Simulation summary

Within PBEsol, a substitutional Pb impurity at the Ag site (Pb<sub>Ag</sub>) (next to 1 Ag and 6 In) in monoclinic In<sub>4</sub>Ag<sub>3</sub>Sb (space group Pm, no. 6) (8.33% Pb) is found to have a lattice constant a of 5.638 Å, a lattice constant b of 4.379 Å, a lattice constant c of 7.627 Å, a mean distance from the doped site to its 7 nearest neighbours of 3.206 Å and a change in volume per atom of 2.651 %. orthorhombic Zr<sub>3</sub>Hf<sub>3</sub>Si<sub>2</sub>O<sub>16</sub> (space group F222, no. 22) was studied in LAK (remark: doubtful: it includes the strain energy of another functional's geometry), where its energy of mixing from Zr3SiO8 and Hf3SiO8 in the P-43m structure equals 0.860 meV/atom.